formula & case & theory & remark & result \\
\hline
heavily As-doped 4H-SiC (P6_3mc) with 6.25% substitution on the C sublattice (3.0×10²¹ cm⁻³) & periodic supercell, dopant charge state q = 0, h site next to 4 Si, undoped r2SCAN cell parameters, site point group 3m, SOC not included & r2SCAN meta-GGA & not checked against measurements; another form is close in energy, and other methods may prefer it; its carriers are neither clearly free nor bound; the valence band edge is ill-defined & calculated mean energy of the lowest impurity band in the gap (above the valence band edge) 0.09 eV; calculated bottom of the lowest impurity band in the gap (above the valence band edge) -0.68 eV; calculated top of the lowest impurity band in the gap (above the valence band edge) 0.73 eV; filling of the lowest impurity band in the gap 100 %; share on As of the lowest impurity band in the gap 29 %; share on As's neighbors of the lowest impurity band in the gap 20 % \\
3C-SiC:Sn (F-43m, [Sn] = 3.0×10²¹ cm⁻³, 6.25% of C sites) & periodic dopants in the neutral charge state, lattice vectors of the r2SCAN-relaxed undoped host, spin-orbit effects omitted & LAK on r2SCAN geometries & not checked against measurements; the valence band edge is ill-defined & calculated mean energy of the lowest impurity band in the gap (above the valence band edge) 0.53 eV; calculated bottom of the lowest impurity band in the gap (above the valence band edge) 0.30 eV; calculated top of the lowest impurity band in the gap (above the valence band edge) 1.28 eV; filling of the lowest impurity band in the gap 100 %; share on Sn of the lowest impurity band in the gap 37 %; share on Sn's neighbors of the lowest impurity band in the gap 23 % \\
4H-SiC (P63mc) with Sn on 2.78% of the C sites (1.3×10²¹ cm⁻³) & periodic array of neutral dopants, site beside 4 Si (hexagonal), at the undoped r2SCAN lattice, site symmetry 3m, no spin-orbit coupling & r2SCAN meta-GGA & not checked against measurements; another form is close in energy, and other methods may prefer it; the valence band edge is ill-defined & calculated mean energy of the lowest impurity band in the gap (above the valence band edge) 0.34 eV; calculated bottom of the lowest impurity band in the gap (above the valence band edge) 0.09 eV; calculated top of the lowest impurity band in the gap (above the valence band edge) 0.45 eV; filling of the lowest impurity band in the gap 100 %; share on Sn of the lowest impurity band in the gap 34 %; share on Sn's neighbors of the lowest impurity band in the gap 22 % \\